Q: What does r²SCAN+rVV10+SOC give for Cd<sub>3</sub>Zn<sub>5</sub>S<sub>6</sub>Te<sub>2</sub> [P3m1, trigonal]?
A: The theoretical band gap E<sub>g</sub> is 0.44 eV.

Q: What does DFT-r2SCAN give for CoPd<sub>2</sub> [Immm, orthorhombic] (+0.75% isotropic strain within the (001) plane)?
A: The DOS within ~0.2 eV of E<sub>F</sub> is 0.612 states/eV per atom, the mean Fermi speed is 4.924 10⁵ m/s, the spin polarization near the Fermi level is -59.72 %, the highest spin moment of any atom is 2.253 μB, the total energy per atom referenced to zero strain is 1.278 meV/atom and the average in-plane stress (tensile positive) is 2.041 GPa.

Task: estimate the WC result for KFeF<sub>6</sub> [R-3, rhombohedral].
Answer: V/N 13.9 Å3/atom

Task: estimate the DFT (LDA) result for Cd<sub>3</sub>HgTe<sub>4</sub> [Pmm2, orthorhombic] (remark: doubtful: it includes the strain energy of another functional's geometry).
Answer: enthalpy of formation -0.16 eV atom⁻¹

Task: estimate the DFT-r2SCAN result for Li<sub>3</sub>PSe<sub>4</sub> (lithium tetraselenophosphate) [I-42m, tetragonal].
Answer: enthalpy of formation -0.91 eV atom⁻¹

Task: estimate the DFT-r2SCAN result for Mg<sub>2</sub>ZrRu<sub>4</sub>Ge [P4/mmm, tetragonal].
Answer: V/N 15.0 Å3/atom

Task: estimate the revTPSS result for RhPdAs [P-62m, hexagonal] (+2% strain applied along the [0001] axis).
Answer: theoretical band gap E<sub>g</sub> 0.00 eV

Q: What does v2-sregTM give for Au<sub>3</sub>CoIn<sub>2</sub> [P3m1, trigonal]?
A: The net spin moment is 0.26 Bohr magnetons per atom.